* the reaction Hf(NH)Cl2* → Hf(HCl)NCl* on Hf/N-terminated HfN(100): harmonic transition-state theory on RPBE//rev-vdW-DF2 log10 of the forward rate coefficient in s⁻¹ at 200 °C -15.8, log10 of the forward rate coefficient in s⁻¹ at 300 °C -10.6, log10 of the forward rate coefficient in s⁻¹ at 400 °C -7.0, log₁₀ of the backward rate constant k$_b$ (s⁻¹) at 300 °C 11.1